Calculated properties

## TiSi2 (Cmcm, No. 63), Mo substituting for Ti, rich limits from the elemental reference phases or the onset of spontaneous vacancy formation, neglecting secondary compound phases
RPBE on r2SCAN geometries results
remark: not checked against measurements
dissolution energy of Mo from bulk Mo (Ti-rich): 1.03 eV
dissolution energy of Mo from bulk Mo (Si-rich): -0.35 eV

## BaTiO3-based perovskite alloy with 1 Nb on the Ti sublattice and 1 N on the O sublattice per 8 formula units, most stable configuration found, fully relaxed, monoclinic Cm, pseudocubic a ≤ b ≤ c
PBEsol results
remark: the same calculation in r2SCAN+rVV10 missed its lab check; the cell is polar, so this may be a frozen ferroelectric's response
ω_soft (E ∥ a): 156 1/cm
frequency of the soft mode polarized along b: 156 1/cm
soft-mode wavenumber along c: 156 1/cm
Δε_soft/ε_ion along a: 0.21
soft-mode fraction of the ionic dielectric constant along b: 0.21
soft-mode fraction of the ionic dielectric constant along c: 0.21

## reaction cyclo[C(CH2CH3)CH2CH2CHCH]* → EtCpH* + H* on Al-terminated Ni2Al3(10-11), EtCpH: 1-ethylcyclopentadiene
rev-vdW-DF2 results
remark: this method missed its lab check
activation energy from the adsorbed reactant: 1.10 eV

## gas-phase dissociation TiCl4(thf)⁻ → TiCl3(thf)⁻ + Cl, thf: tetrahydrofuran
ωB97M-V//ωB97X-D3(BJ) results
remark: not checked against measurements; far from the other functionals
energy of dissociation at 0 K: 4.26 eV

## Si dangling bond (backed by three O) with added F near the interface of nitrided SiO2 on Si0.75Ge0.25(110) strained to Si, depth in a-SiO2 = 6.1 Å, relative to interface 1
r2SCAN results
remark: one site in one model; the site was built around H, so may be tight; a lower structure may be missing; not checked against measurements
fluorine binding energy (positive when bound, relative to the free atom) for a charge-conserving reaction at q = 0: 7.04 eV
energy gain upon attaching an isolated fluorine atom with the electron chemical potential at the VBM of Si0.75Ge0.25: 7.04 eV
binding energy relative to an isolated F atom with the Fermi level at midgap of Si0.75Ge0.25 (positive = bound): 7.04 eV
binding energy with respect to free atomic fluorine for a Fermi level at the Si0.75Ge0.25 conduction-band edge (positive means favourable): 7.04 eV

## Zn-doped AlP (F-43m, 6.25% of Al sites substituted, 1.5×10²¹ cm⁻³), periodic dopants in the neutral charge state, lattice vectors of the r2SCAN-relaxed undoped host, spin-orbit effects omitted
TASK on r2SCAN geometries results
remark: the same calculation in HSE06 missed its lab check
optical effective mass m*_opt (undoped host, rigid bands, same hole concentration): 0.653 m_e
unscreened plasmon energy of the undoped host at matched hole density in the rigid-band approximation (RBA): 1.79 eV

## Si(110) with H beyond one per top Si atom, the excess being 1.6 per nm², recoil ejection of H from the surface, PKA: outermost H with 1 H–Si bond to the surface, direction: outward normal, cell: 1.25 nm², temperature: 0 K
r2SCAN results
remark: this method missed its lab check on differences between elements' cohesive energies
unrelaxed removal energy of neutral H (all atoms fixed): 3.64 eV

## otherwise H-covered Ge(110), reaction Ga(C2H5)3(g) → Ga(C2H5)2* + C2H5* (dissociative adsorption) at two bonded surface atoms (bare Ge and bare Ge), 1.36 nm² cell
HSE06-D3(BJ)//r2SCAN+rVV10 with a ωB97M-V cluster correction results
remark: not checked against measurements
adsorption energy of the reactant before it reacts (negative values mean binding): -0.85 eV
reaction energy relative to the separated reactants: -2.29 eV

## amorphous SiOCN network in which 11% of the atoms are hydrogen (simulation cell Si40O40N18C10H14), reaction Si-O + H2S → Si-SH + H-O of one molecule with one Si-O bond, one typical scissile bond of 1.61 Å, first coordination shell of the attacked Si: 2 O, 1 N, 1 C, of the leaving O: 2 Si subtending 152°
transition-state theory on r2SCAN+rVV10 results
remark: not checked against measurements; the glass is a bond-switching model; the attacked bond doesn't fully break; no tunnelling or back reaction
log10(A/s⁻¹) at 900 °C (ZPE term included in A): 12.4

## single Pb atom on free-standing monolayer 1H-MoSe2 with one Se of the top layer substituted by O, at its adsorption site for approach from above, sheet supercell of 81 atoms
HSE06+rVV10 on r2SCAN+rVV10 geometries results
absolute HOMO level on the vacuum scale, atom side: -4.28 eV
LUMO energy referenced to vacuum at the atom-bearing face: -3.82 eV

## O-vacancy defect near the interface between Al2O3 and In0.5Ga0.5As(110), 0.3 Å into the amorphous Al2O3 from interface 1, the upper (110) face of In0.5Ga0.5As against Al2O3, total charge 0, reaction: the O vacancy + H2 → 2 H on its cations
r2SCAN results
remark: one path at one site in one model; only H's modes are counted; not checked against measurements
zero-point vibrational energy (ZPVE) correction to the forward barrier height, with H: -0.036 eV
zero-point vibrational energy (ZPVE) correction to the forward barrier height, deuterium case: -0.026 eV
ZPE correction to the reverse activation energy (H): -0.084 eV
ZPE correction to the reverse activation energy (D): -0.060 eV
ΔE_ZPE (reaction, H): 0.048 eV
reaction-energy shift from zero-point motion for ²H: 0.034 eV

## hydroxylated α-Al2O3(0001), with 15.3 bridging OH per nm², band of the rock of CH2 bonded to two C (the higher in wavenumber of 2 such; one mode per cell) at the reacting site after the step Ru(chd)(CO)3 → Ru(chd)(CO)2* + CO (chd = 1,3-cyclohexadiene), 1.4 nm² cell
PBEsol results
remark: not checked against measurements; the product may have lower forms
IR band intensity per simulation cell (electric field along the surface normal): 0.2 km/mol

## SiH3Cl* → SiH2Cl* + H* on the Si-terminated NiSi2(111) surface with 1.7 PF3/nm² preadsorbed, surface cell area 1.15 nm²
optB88-vdW//rev-vdW-DF2 results
remark: the same calculation in rev-vdW-DF2 missed its lab check on clean surfaces' barriers; an adsorbed state may be short-lived
reverse activation energy relative to the separately adsorbed products: 1.59 eV

## non-crystalline In–Ga–Zn oxide with [In]:[Ga]:[Zn] = 1:3:6, Zn atom (bonded to 4 O; 3.25 Å from the defect) at an O vacancy holding one H (charge +1; as H on metal; the missing O was bonded to 3 In and 1 Zn; nearest metals In at 2.2 Å, In at 2.5 Å, Zn at 2.5 Å, In at 2.5 Å and In at 3.0 Å)
r2SCAN results
remark: such values missed their lab check; a learned potential made the glass
C_Q (e²qQ/h) of ⁶⁷Zn: 20.6 MHz
EFG asymmetry parameter η: 0.45

## V interstitial in a-Hf41Si11N48, initially placed in the largest voids and relaxed, averaged over sites
RPBE on r2SCAN geometries results
remark: the same calculation in r2SCAN missed its lab check; a learned potential made the glass; single hops understate the barrier to diffusion
min E_m (single hop): 1.26 eV
saddle-point energy of the lowest-barrier hop relative to bulk V: 1.90 eV

## gaseous TiCpF, name: (cyclopentadienyl)fluorotitanium
binary-encounter-Bethe (BEB) theory on G0W0 levels//ωB97X-D3(BJ) results
remark: not checked against measurements
total electron-impact ionization cross section at 50 eV: 15.7 Å²
total electron-impact ionization cross section at 70 eV: 16.8 Å²
total electron-impact ionization cross section at 100 eV: 16.6 Å²
total electron-impact ionization cross section at 200 eV: 13.5 Å²
total electron-impact ionization cross section at 500 eV: 8.13 Å²
total electron-impact ionization cross section at 1000 eV: 4.98 Å²

## hexagonal La2O3 (P-3m1), Bi on La's site, net spin 0 μB at charge 0 and 1 μB at charge -1, in a metastable form at charge 0
r2SCAN results
remark: one charge is never the lowest (negative U)
offset ΔQ of the potential energy curve minima for charge states 0 and -1: 4.86 amu^½ Å
maximum displacement of any atom between the q = 0 and q = -1 geometries: 0.28 Å

## SiO2/4H-SiC structure (polar faces) after nitridation, Si atom (bonded to 4 C at 1.86 to 1.95 Å; 2.5 Å from the defect's centre; 0.7 Å into the 4H-SiC from the interface at the Si face (0001) of 4H-SiC) at interstitial H (charge 0; spin moment 1 μB; 1.1 Å into the amorphous SiO2 from the interface at the Si face (0001) of 4H-SiC) in a stack
r2SCAN ΔSCF on HSE06 geometries results
remark: atoms' shifts narrowly missed their lab check; one small model of the interface; the mean of any spin-split line; the frozen core made Si's shifts 12% too large in test molecules
change in the same atom's Si 2p binding energy on introducing the defect: -0.07 eV

## Ga-Zn-O in the amorphous phase (Ga:Zn at. ratio 5:1), Ga atom (bonded to 4 O; 3.31 Å from the defect) at an O vacancy with one H 2.9 Å away (charge -1; as H on metal; the missing O was bonded to 3 Ga; the metals nearest to the vacant site are Ga at 1.6 Å, Ga at 1.6 Å, Ga at 2.1 Å, Ga at 3.4 Å and Ga at 3.4 Å)
HSE06 on r2SCAN geometries results
remark: such values missed their lab check; a learned potential made the glass; metals trap two of the electrons
⁷¹Ga NMR quadrupolar coupling parameter C_Q: 11.7 MHz

## AlN, pair made of Si substituting for Al and O substituting for N, charge -1, spin 1/2, about Cs symmetry, nucleus: Si with 3 N at 1.83 to 1.96 Å, part of the defect and with the most spin
DD-PBE0 on HSE06 geometries results
remark: the isotropic part lacks core polarization
²⁹Si isotropic hf coupling (A_xx + A_yy + A_zz)/3: 134 MHz
²⁹Si anisotropic hyperfine parameter b (with A∥ = a + 2b): -26.1 MHz

## S diffusion into the Si-terminated CoSi2(111) surface, 2.0 S/nm², most stable site at depth ≤ 2.58 Å → most stable site at 2.58–5.16 Å depth
BEEF-vdW on rescaled rev-vdW-DF2 geometries results
remark: not checked against measurements; the thin clean slab is slightly more stable with its upper planes slid; metastable, as a structure with a displaced host atom lies over 1 eV lower; the saddle leads to a state with a displaced host atom; not the effective barrier, as the route passes a lower minimum that would trap the atom
energy of the saddle point relative to the starting site, without zero-point energy: 0.11 eV

## shorted capacitor of wurtzite AlN (0001) on Pt(111) and under Ti-ended TiN(111), 8 cation planes thick, fcc Pt and rock-salt TiN strained to fit the film, abrupt single-domain model, polarized away from the top interface
LDA on r2SCAN+rVV10 geometries results
remark: not checked against measurements
through-thickness electric field in the film (positive along P, negative against it): 6.4 MV/cm

## non-crystalline Ga2O3, O atom (bonded to 3 Ga; 3.63 Å from the defect) at interstitial H (charge -1; as a hydroxyl; nearest metals Ga at 2.4 Å, Ga at 2.6 Å, Ga at 2.8 Å, Ga at 2.8 Å and Ga at 2.9 Å)
r2SCAN results
remark: not checked against measurements; a learned potential made the glass; metals trap two of the electrons; without the cell's charged background, about 0.2 eV higher per unit of positive charge; with the core hole its sign may differ
initial-state O 1s core-level binding energy shift relative to the O average in the defect-free film: 0.12 eV
O 1s binding energy shift without final-state effects, relative to the same atom in the absence of the defect: 0.09 eV

## MoSi2 (I4/mmm, No. 139), free-standing 1.19 nm thick (101) film, atomic layers: 12, termination: Si on Mo (both surfaces), as-cut outer layer spacing: 0.99 Å, adsorbate: Cl (ordered, top surface), coverage: 7.4 atoms/nm², temperature: 300 K, current direction: [1-1-1]
RPBE on rescaled r2SCAN geometries results
remark: not checked against measurements; the adsorbed atoms are so close that they probably repel and overlap
ballistic electrical conductance per unit width with a rigid -0.2 eV shift of the Fermi level: 3.48 G₀/nm
ballistic electrical conductance per unit width with a rigid -0.1 eV shift of the Fermi level: 3.55 G₀/nm
ballistic electrical conductance per unit width with a rigid +0.1 eV shift of the Fermi level: 3.00 G₀/nm
ballistic electrical conductance per unit width with a rigid +0.2 eV shift of the Fermi level: 2.57 G₀/nm

## rutile GeO2 (P42/mnm), Ga on Ge's site next to Si on Ge's site, charge +1, spin 1, about Cs symmetry, nucleus: O with 1 Si at 1.85 Å, 1 Ge at 2.07 Å and 1 Ga at 2.10 Å, 3.09 Å from the atom with the most spin
DD-PBE0 on HSE06 geometries results
isotropic ¹⁷O HFCC: -28.1 MHz
anisotropic ¹⁷O hyperfine coupling constant b (A∥ = a + 2b): -62.4 MHz
eQV_zz/h at the ¹⁷O nucleus: -11.6 MHz
spin density integrated over the atom's Voronoi cell: 0.810 electrons

## 6-layer stack of BN in Ab Bc Ca Bc Ca Ab stacking, bottom-up stacking notation, uppercase anions
rev-vdW-DF2 with spin-orbit coupling results
remark: not checked against measurements
fraction of the VBM state localized on layer 6 from the bottom: 0.00 %
conduction band minimum at M relative to the top vacuum level: -1.582 eV
contribution of layer 1 from the bottom to the conduction band minimum: 0.00 %
contribution of layer 2 from the bottom to the conduction band minimum: 1 %
contribution of layer 3 from the bottom to the conduction band minimum: 10 %
contribution of layer 4 from the bottom to the conduction band minimum: 20 %

## ZnS (F-43m), in tension along [100], other stresses relaxed
r2SCAN results
lateral strain ε_lat parallel to [010] at 30% axial extension: -7.2 %

## In-Ga-O in the amorphous phase (In:Ga at. ratio 1:5), Ga atom (bonded to 5 O; 3.76 Å from the defect) at an O vacancy with one H 2.9 Å away (charge -1; as H on metal; the missing O was bonded to 4 Ga; the metals nearest to the vacant site are Ga at 1.4 Å, Ga at 1.5 Å, Ga at 2.4 Å, Ga at 3.5 Å and Ga at 3.8 Å)
HSE06 on r2SCAN geometries results
remark: such values missed their lab check; a learned potential made the glass; metals trap two of the electrons, and in HSE06 such forms are almost never as stable as charge +1
⁷¹Ga NMR quadrupolar coupling parameter C_Q: -26.3 MHz

## NiAl (Pm-3m), Bi migration by the vacancy mechanism, on Al's site, paired with a vacancy of Al
r2SCAN results
remark: not checked against measurements; in the lowest pair an atom of Ni has filled the Al vacancy and left its own site empty
binding energy of the solute–vacancy pair (positive values mean binding): 1.00 eV

## SiC(CH3)(NCH3)2* → Me-amd* + Si* on the Ni(111) surface, Me-amd: N,N'-dimethylacetamidinate
RPBE//rev-vdW-DF2 results
remark: not checked against measurements
energy change of the surface reaction, each species adsorbed on its own: -1.74 eV

## GaN, pair made of a vacancy on the Ga sublattice and Sn substituting for Ga, charge 0, spin 1, about Cs symmetry, nucleus: Ga with 4 N at 1.92 to 1.95 Å, 1.93 Å from the atom with the most spin, mean of 2 alike
DD-PBE0 on HSE06 geometries results
e²qQ/h for ⁶⁹Ga: 9.98 MHz
spin density integrated over the atom's Voronoi cell: -0.002 electrons

## porous OSG (SiCOH) with CH3/Si = 2/3 (Si27C18O45H54 cell), reaction Si-CH3 + HBr → Si-Br + CH4 of one molecule with one Si-CH3 bond, single site chosen for a low-energy product: bond length 1.84 Å, Si under attack with 3 O and 1 C neighbors, departing C with 3 H and 1 Si neighbors and angles to the bond of 110°, 111° and 111°
PBE0-D3(BJ) on r2SCAN+rVV10 geometries results
remark: barely checked against measurements; the glass is a bond-switching model; probably about 0.2 eV too low, to judge by coupled cluster on molecules
TS energy (relative to the isolated molecule and bare glass): 1.55 eV
reaction barrier measured from the molecule's most stable state beside the bond: 1.81 eV